Calculated properties

1. InMe3 adsorbed on Ge(100)-(2×1), with one SH and one H on each dimer, and every SH on the same side of the row, undissociated, 0.78 molecules/nm²: r²SCAN+rVV10 (remark: at best metastable, as a reacted form is lower in r2SCAN+rVV10) shortest In(adsorbate)-S(surface) bond length 2.86 Å, largest change in d(In–C) from the free to the adsorbed molecule 0.023 Å